DFT results

| compound | space group | method | magnetic moment per atom [μ_B/atom] |
|---|---|---|---|
| tetragonal thallium dilead pentabromide (TlPb<sub>2</sub>Br<sub>5</sub>) | No. 140 | DFT-PBE | 0.00 |